First-principles data

According to r2SCAN, the (110) surface of BaCu9Si4 (I4/mcm) has a surface formation energy of 1.38 J m-2.

At the r2SCAN level, Zr₃Zn₃N (Fd3̄m, cubic) shows a mean atomic volume of 15.8 Å3/atom.

At the r2SCAN level, the LaV₃O₉(111) surface (P2₁/m, monoclinic) shows a surface formation energy of 0.44 J m-2.

According to r2SCAN, CsCuO (Cmcm, orthorhombic) has a calculated energy gap of 1.33 eV.

According to r²SCAN+rVV10, the Nd₃AlSe₆(110) surface (Cmc2₁, orthorhombic) (remark: 4f levels left out) has an electron affinity (semilocal DFT) of 3.78 eV and a semilocal IP of 5.78 eV.

At the r2SCAN level, Ti₄BN₃ (Pm3̄m, cubic) shows a total magnetic moment per atom of 0.00 μB per atom.

According to HSE06, InAlS₃ (P6₁, hexagonal) has a calculated smallest direct gap of 3.53 eV and a calculated SOC-corrected band gap of 3.44 eV.

According to HSE06, Ca₂Ga₂O₂Se₃ (P3̄m1, trigonal) has an E_f of -1.79 eV per atom.

At the r2SCAN level, Sc5ZrC4 (C2/m) shows a calculated energy gap of 0.00 eV.

According to r2SCAN, the SrNb₂O₄(010) surface (Pbcm, orthorhombic) has an IP of 2.43 eV.

According to r2SCAN, copper cobaltite (Imma, orthorhombic) has a calculated smallest direct gap of 0.13 eV. In the lab, CuCo2O4 (spinel, Fd-3m) shows an optical gap of 1.38 eV (powder, direct transition, 32 nm crystallites, diffuse reflectance).

At the r2SCAN level, Sc₆GeS₅ (C2/m, monoclinic) (species: S) shows a ΔE_rxn for S(s) loss of 3.74 eV per S atom and a mass fraction released as S in the first step of 4.3 %.